First-principles data

BaFeTeO6 (P312) / mBEEF / enthalpy of formation -1.93 eV/atom
Ni₂Sc₃Zr (P4/mmm) / SOGGA11 / enthalpy of formation -0.33 eV/atom